compound  symmetry  theory  remark  result
rhombohedral AlYO3  No. 167  DFT-r2SCAN  -  energy above competing phases 26 meV/atom
tetragonal Be3TeSe2  No. 119  r²SCAN+rVV10  -  energy above competing phases 36 meV/atom
orthorhombic Mn4PbSr3O10  No. 31  r²SCAN+U  with spin-orbit coupling  energy above competing phases 35 meV/atom
monoclinic W11Cu21Se4S40  No. 5  DFT-r2SCAN  -  energy above competing phases 27 meV/atom; states at Fermi level 0.17 per eV per atom
triclinic TaTlF8  No. 2  r²SCAN+rVV10  -  energy above competing phases 20 meV/atom
Ni18ZnGa11Al6  Pm  DFT-r2SCAN  -  energy above competing phases 20 meV/atom; states at Fermi level 0.40 per eV per atom
tetragonal PbAl2Pd2Ir  No. 139  DFT-r2SCAN  with spin-orbit coupling  energy above competing phases 45 meV/atom
monoclinic Hf13Li5N16  No. 10  DFT-r2SCAN  -  energy above competing phases 39 meV/atom; cohesive energy 6.63 eV/atom; states at Fermi level 0.20 per eV per atom